DFT results

## 4H-SiC in P63mc, vanadium (V, which isn't a vacancy) on Si's site next to interstitial H, 4H polytype, charge 0, spin 1, on the quasi-cubic site of Si, about Cs symmetry, nucleus: C with 3 Si at 1.84 to 1.85 Å and 1 V at 2.00 Å, 2.0 Å from the atom with the most spin
PBEsol on HSE06 geometries results
isotropic ¹³C hyperfine coupling a: -9.02 MHz
axial ¹³C hyperfine coupling b (A∥ = a + 2b): 1.56 MHz
net spin on the atom (in its Voronoi cell): 0.013 electrons

## C in Fd-3m, no. 227, substitutional hafnium (Hf(C)), charge +1, spin 1/2, about Cs symmetry, nucleus: C with 4 C at 1.51 to 1.55 Å, 2.19 Å from the atom with the most spin, mean of 2 alike
PBEsol on HSE06 geometries results
isotropic ¹³C hyperfine coupling a: 4.50 MHz
axial ¹³C hyperfine coupling b (A∥ = a + 2b): 2.17 MHz
net spin on the atom (in its Voronoi cell): 0.014 electrons